Task: estimate the r2SCAN+rVV10//rev-vdW-DF2 result for Rh(acac)3 adsorbed on Rh(211) precovered with 5.6 O per nm² (1.78 nm² cell, acac: acetylacetonate) (remark: the same calculation in rev-vdW-DF2 missed its lab check on clean surfaces; the slab's lower magnetic state isn't used).
Answer: ΔE_ads (negative for stable adsorption) -1.95 eV and change in adsorption energy relative to the clean surface (positive = weaker binding) 1.54 eV

Task: estimate the vdW-DF2 result for MoF6/Ta(110), clean surface (molecular adsorbate, areal density 0.81 nm⁻²) (remark: the same calculation in r2SCAN+rVV10 missed its lab check; partly dissociated, with a bond stretched by over 18%; at best metastable, as a reacted form is lower in r2SCAN+rVV10).
Answer: binding energy to the surface (negative if bound) -3.81 eV

Task: estimate the RPBE-D3//r2SCAN+rVV10 result for Br2 adsorbate on a bare m-HfO2(-111) slab (molecular adsorbate, areal density 0.76 nm⁻²) (remark: not checked against measurements; at best metastable, as a reacted form is lower in r2SCAN+rVV10).
Answer: binding energy to the surface (negative if bound) -0.67 eV

Q: What does r2SCAN+rVV10//rev-vdW-DF2 give for adsorbed SiHCl3 on the silicon-terminated (111) surface of CoSi2 already bearing 1.8 PF3 per square nanometer (slab area 1.12 × 10⁻¹⁴ cm² per cell) (remark: the same calculation in rev-vdW-DF2 missed its lab check on clean surfaces)?
A: The ΔE_ads (negative for stable adsorption) is -0.49 eV and the change in adsorption energy relative to the clean surface (positive = weaker binding) is -0.09 eV.

Q: What does r2SCAN+rVV10//rev-vdW-DF2 give for CH3OH on C2H5-precovered Ru(0001) (5.9 C2H5/nm²) (slab area 1.02 × 10⁻¹⁴ cm² per cell) (remark: the same calculation in rev-vdW-DF2 missed its lab check on clean surfaces)?
A: The ΔE_ads (negative for stable adsorption) is -0.39 eV.

Task: estimate the RPBE//rev-vdW-DF2 result for Si2H6 adsorbate on the Si-terminated (011) surface of PtSi (axis setting b < a < c) precovered with 6.3 Cl atoms per nm² (slab area 1.58 × 10⁻¹⁴ cm² per cell) (remark: the same calculation in rev-vdW-DF2 missed its lab check on clean surfaces).
Answer: ΔE_ads (negative for stable adsorption) 0.25 eV and change in adsorption energy relative to the clean surface (positive = weaker binding) 0.03 eV

Task: estimate the optB88-vdW//rev-vdW-DF2 result for SiH3N(CH3)2 adsorbed on Si-terminated tetragonal WSi2(112) precovered with 4.8 CH3 per nm² (slab area 1.24 × 10⁻¹⁴ cm² per cell) (remark: the same calculation in rev-vdW-DF2 missed its lab check on clean surfaces).
Answer: ΔE_ads (negative for stable adsorption) -0.43 eV

Q: What does ωB97M-V//r2SCAN+rVV10 give for TaCl5/hydroxylated β-Ga2O3(010) with terminal and bridging OH coverages of 5.8 and 5.8 nm⁻² respectively (molecular adsorbate, areal density 0.73 nm⁻²) (remark: not checked against measurements; a bond of the surface opens)?
A: The binding energy to the surface (negative if bound) is -2.33 eV.

Task: estimate the optB88-vdW//rev-vdW-DF2 result for Al(C2H5)3 on iodine-covered, Al-terminated θ-CuAl2(001) (I coverage 6.2 nm⁻²) (slab area 1.46 × 10⁻¹⁴ cm² per cell) (remark: the same calculation in rev-vdW-DF2 missed its lab check on clean surfaces).
Answer: ΔE_ads (negative for stable adsorption) -0.83 eV

Task: estimate the RPBE//rev-vdW-DF2 result for Si3H8 adsorbed on Ni-terminated δ-Ni2Si(100) (axes b < a < c) precovered with 13.4 Si per nm² (1.05 nm² cell) (remark: the same calculation in rev-vdW-DF2 missed its lab check on clean surfaces).
Answer: ΔE_ads (negative for stable adsorption) 0.34 eV

Q: What does vdW-DF2 give for BF3/Cu(100), clean surface (molecular adsorbate, areal density 0.99 nm⁻²) (remark: the same calculation in r2SCAN+rVV10 missed its lab check)?
A: The binding energy to the surface (negative if bound) is -0.18 eV.

Q: What does RPBE//rev-vdW-DF2 give for Ni(iPr-dad)2 adsorbed on Ni/Si-terminated NiSi(111) precovered with 7.8 Ni per nm² (1.54 nm² cell, iPr-dad: 1,4-diisopropyl-1,4-diazabutadiene) (remark: the same calculation in rev-vdW-DF2 missed its lab check on clean surfaces)?
A: The ΔE_ads (negative for stable adsorption) is -0.21 eV.

Q: What does HSE06-D3//r2SCAN+rVV10 give for GaMe3 adsorbed on GaN(10-10), with one NH2 on each top Ga and one H on each top N (coverage 1.01 per nm², intact) (remark: not checked against measurements)?
A: The binding energy to the surface (negative if bound) is -1.21 eV.

Q: What does r2SCAN+rVV10 give for SiH(NMe2)3 adsorbed on Si(100)-(2×1), with one F on each dimer atom (coverage 0.85 per nm², intact) (remark: not checked against measurements)?
A: The binding energy to the surface (negative if bound) is -0.59 eV.

Q: What does r2SCAN+rVV10 give for SF6 adsorbed on a free-standing hexagonal BN monolayer (molecular adsorbate, areal density 0.74 nm⁻²) (remark: not checked against measurements)?
A: The binding energy to the surface (negative if bound) is -0.24 eV.

Q: What does RPBE-D3//r2SCAN+rVV10 give for Pt(MeCp)Me3 adsorbed on Ge(100)-(2×1), with one Cl on each dimer atom (molecular adsorbate, areal density 0.78 nm⁻²) (remark: not checked against measurements)?
A: The binding energy to the surface (negative if bound) is -0.48 eV.